* Hf3TiC4 [P4/mmm]: HSE06 V/N 11.9 Å³/atom